r2SCAN+rVV10 gives a metal-ferroelectric-metal stack of (001)-oriented P4mm PbZr<sub>0.5</sub>Ti<sub>0.5</sub>O<sub>3</sub> and V(001) electrodes at zero bias (16 cation planes thick, ending in (Zr,Ti)O2 below and PbO above, ordered alloy, bcc V strained to fit the film, single domain, polarized away from the top interface, planes counted from the interface that the polarization points away from) (remark: not checked against measurements; the electrode is strained by up to 5.3%; an interface reacted) an out-of-plane polar cation-anion offset in cation plane 7 of 0.40 Å, an out-of-plane polar cation-anion offset in cation plane 8 of 0.30 Å, an out-of-plane polar cation-anion offset in cation plane 9 of 0.40 Å, an out-of-plane polar cation-anion offset in cation plane 10 of 0.30 Å, an out-of-plane polar cation-anion offset in cation plane 11 of 0.40 Å and an out-of-plane polar cation-anion offset in cation plane 12 of 0.30 Å.

r2SCAN+rVV10 gives a metal-ferroelectric-metal stack of (001)-oriented P4mm BaTiO<sub>3</sub> and Fe(001) electrodes at zero bias (16 cation planes thick, ending in TiO2 below and BaO above, bcc Fe strained to fit the film, abrupt single-domain model, polarized away from the top interface, planes counted from the interface that the polarization points away from) (remark: not checked against measurements) an out-of-plane polar cation-anion offset in cation plane 7 of 0.12 Å, an out-of-plane polar cation-anion offset in cation plane 8 of 0.13 Å, an out-of-plane polar cation-anion offset in cation plane 9 of 0.11 Å, an out-of-plane polar cation-anion offset in cation plane 10 of 0.13 Å, an out-of-plane polar cation-anion offset in cation plane 11 of 0.11 Å and an out-of-plane polar cation-anion offset in cation plane 12 of 0.12 Å.

r2SCAN+rVV10 predicts that a shorted capacitor of polar (Pca21) Hf0.5Zr0.5O2 (001) between Ti-ended TiN(111) electrodes (8 cation planes thick, ordered alloy, rock-salt TiN strained to fit the film, abrupt single-domain model, polarization counted from cubic fluorite, with V in place of all the outermost cations and 1/2 O added for each outermost cation at its top interface, polarized away from the top interface, planes counted from the interface that the polarization points away from) (remark: not checked against measurements; some inner layers became distorted) has an out-of-plane polar cation-anion offset in cation plane 7 of 0.12 Å.